Computed values

When Sr:HfO2, monoclinic P21/c, with Sr on 3.12% of cation sites, compensating V_O on 1.56% and uncompensated V_O on 3.12% of O sites (zero pressure, one Hf31SrO61 SQS) is calculated with LDA (remark: not checked against measurements), the mean static k value at fixed strain is 18.4, the one third of the trace of the optical dielectric tensor is 5.70, the smallest principal component of the clamped static dielectric tensor is 15.1, the intermediate principal component of the static permittivity tensor (clamped) is 18.8 and the largest eigenvalue of the static dielectric tensor at fixed strain is 21.2.

We ran HSE06 on interstitial O in a stack of amorphous HfO2 and amorphous SiO2 between TiN(001) electrodes with 1.7 more O per nm² (9.4 Å from the electrode's outer plane at interface 1 (with the amorphous HfO2) and 2.8 Å from the boundary between the oxides, in the amorphous HfO2, 8.6×10¹³ per cm²) (remark: one site in one model; includes another atom's leaving its site) and found that its ΔN_Bader of the electrode due to the defect (positive for electrons gained) is -0.96, its shortest interatomic distance from the O atom to a bonded neighbor, Hf is 2.060 Å and its Bader charge of the O atom is -1.39 e.

We ran r2SCAN with half a core hole on an O atom (neighbours Zn at 1.94 Å (which has 3 O), Zn at 1.97 Å (3 O), Zn at 2.01 Å (4 O), Zn at 2.06 Å (4 O); 3.24 Å from the defect) at an O vacancy (charge 0; the missing O was bonded to 2 In and 2 Zn; nearest metals In at 1.3 Å, Zn at 2.1 Å, In at 2.4 Å, Zn at 3.1 Å and Zn at 3.1 Å) in a-In–Ga–Zn–O with cation ratio In:Ga:Zn = 2:1:3 (1 eV broadening applied, energy calibrant: measured ZnO peak) (remark: such values missed their lab check; a learned potential made the glass) and found that its photon energy at which the O K-edge absorption cross section first reaches 0.25 Mb is 531.76 eV, its absorption-weighted mean photon energy ⟨E⟩ at the O K edge from 528 to 548 eV is 538.58 eV, its E_peak (O K-edge XAS, peak 1 of 4) is 535.2 eV, its O K-edge XAS peak position (peak 2 of 4) is 537.0 eV, its energy of the 3rd of 4 absorption maxima at the oxygen K edge is 539.2 eV and its photon energy of the 4th of 4 absorption maxima at the oxygen K edge is 541.6 eV.

We ran r2SCAN on diffusion of the interstitial Cu along the Σ17 (410)[001] symmetric tilt grain boundary in rock-salt TiN (remark: not checked against measurements) and found that its migration barrier along [001] is 0.61 eV.

When an AgInP2Se6 monolayer isostructural with monolayer CuInP2S6 (polar-start relaxation, P pointing down) is calculated with HSE06 on r2SCAN+rVV10 geometries (remark: not checked against measurements; it has no polar well), the calculated VBM–CBM gap is 1.85 eV.

When the band of the antisymmetric C-H stretch of CH3 bonded to N (the higher in wavenumber of 2 such; 2 modes per cell) at the reacting site before the step O-H* + O-SiMe2(NMe2)* → (O)2SiMe2* + HNMe2 (earlier: SiMe2(NMe2)2 binds at O-H and loses NMe2 as HNMe2) on a-InGaZnO4 terminated by OH at an areal density of 6.9 nm⁻² (A_cell = 1.2 nm²) is calculated with r2SCAN+rVV10 (remark: such values missed their lab check in r2SCAN+rVV10; one small patch, and a learned potential made the glass), the intensity-weighted band center in the harmonic approximation is 3095 cm-1, the anharmonicity-corrected wavenumber (Morse model) is 2962 cm-1 and the harmonic frequency of the deuterated isotopologue (D replacing H) is 2292 cm-1.

We ran r2SCAN+rVV10 on the band of the Si-H stretch of SiH bonded to three Si (4 modes per cell) at the reacting site after the step SnCl4(g) → SnCl3* + Cl* (at two bonded surface atoms (bare Si and bare Si)) on otherwise H-passivated (110) surface of Si (A_cell = 1.3 nm²) (remark: the product may have lower forms) and found that its d_avg of the bonds involved in the stretching mode is 1.488 Å and its Cartesian interatomic force constant along the bond is 16.4 eV/Å².

We ran r2SCAN on Hf on Si's site near the interface of Hf0.5Zr0.5O2/SiO2 on Si(001) (0.1 Å into the amorphous Hf0.5Zr0.5O2 from interface 2, the first interface of SiO2 with Hf0.5Zr0.5O2, at a site bonded to 4 O, Fermi level at the VBM of Si, against hcp Hf and Si) (remark: one site in one model; not converged with the cell's size; not checked against measurements) and found that its defect formation energy in charge state 0 is -2.14 eV and its defect formation energy in charge state -1 is -0.13 eV.

We ran ωB97X-D3(BJ) on the reactant complex of the gas-phase oxidative addition Ir(C2H4)(acac) + CH3OH → IrH(C2H4)(CH3O)(acac) (singlet; acac: acetylacetonate) and found that its interatomic distance R(O-H) for the bond cleaved during the reaction is 0.97 Å, its MBO(O–H) for the bond broken during the reaction is 0.94, its Ir–O distance (bond formed in the reaction) is 2.12 Å, its Ir-O MBO (bond formed on reaction) is 0.36, its Ir–H distance (bond formed in the reaction) is 2.54 Å and its Ir-H MBO (bond formed on reaction) is 0.00.

When a C atom (bonded to 3 H and B; one of 3 alike) of intact adsorbed BMe3 on amorphous HfO2 with 6.7 OH per nm² (coverage 0.84 per nm²) is calculated with r2SCAN ΔSCF on r2SCAN+rVV10 geometries (remark: not checked against measurements; one small patch, and a learned potential made the glass), the core-level C 1s binding-energy shift (relative to C bonded to 3 H and B in gaseous BMe3) is -2.43 eV, the initial-state part of the C 1s shift (relative to C bonded to 3 H and B in gaseous BMe3) is -1.22 eV and the final-state (screening) part of the C 1s shift (relative to C bonded to 3 H and B in gaseous BMe3) is -1.21 eV.

When a Pca2_1 Hf0.5Zr0.5O2 (111) slab in vacuum (6 cation layers) (polar axis c, Hf and Zr in alternate planes, with 1 × (OH⁻ added on the positive face and H⁺ added on the negative face), doped with 2 Y for Hf and 1 O vacancy per 45 Å² cell, dopants in the outermost cation layer at the polarization's positive face) is calculated with LDA on r2SCAN+rVV10 geometries (remark: not checked against measurements; includes a lasting rearrangement of the host), the doping reaction energy (reactant: bixbyite Y2O3, by-product: monoclinic HfO2) is -0.901 eV per Y.

When a shorted capacitor of wurtzite Al0.67Sc0.33N (0001) between Co(0001) electrodes (8 cation planes thick, ordered alloy with zigzag chains of the rarer cation, hcp Co strained to fit the film, abrupt single-domain model) is calculated with RPBE on r2SCAN+rVV10 geometries (remark: the same calculation in r2SCAN+rVV10 missed its lab check; an electrode reconstructed; includes any change in the interface's bonding), the switching-induced shift of the electron injection barrier (P away from minus toward the electrode) is -0.09 eV.